Simulation summary

* monoclinic Rb3Y2ScTe6 in C2/m, monoclinic: r2SCAN+rVV10 energy separation between the two highest valence bands 0.00 eV
* BiCd2O2(PO4) in Cmc21: r²SCAN energy separation between the two highest valence bands 0.03 eV
* monoclinic MgSb2Te4 in C2/m, monoclinic: r2SCAN+rVV10 energy separation between the two highest valence bands 0.49 eV
* rhombohedral TlCu2AsCl6 in R-3, rhombohedral: r2SCAN+rVV10 energy separation between the two highest valence bands 0.00 eV
* Cd2TeO5 in C2/c: r²SCAN energy separation between the two highest valence bands 0.16 eV
* monoclinic Rb3LaBi2S6 in C2/m, monoclinic: r2SCAN+rVV10 energy separation between the two highest valence bands 0.17 eV
* Sr2ZnH6 in P-3m1: r²SCAN energy separation between the two highest valence bands 1.58 eV
* triclinic C20H17F5N2O2 in P1, triclinic: r2SCAN+rVV10 energy separation between the two highest valence bands 0.22 eV
* triclinic C14H13IN2PdS in P-1, triclinic: r2SCAN+rVV10 energy separation between the two highest valence bands 0.09 eV
* monoclinic RbVOBr4 in C2, monoclinic: r2SCAN+rVV10 energy separation between the two highest valence bands 0.13 eV
* orthorhombic CsKPtP2 in Cmcm, orthorhombic: r2SCAN+rVV10 energy separation between the two highest valence bands 0.63 eV
* KCuS in Pnma: r2SCAN+rVV10 energy separation between the two highest valence bands 0.00 eV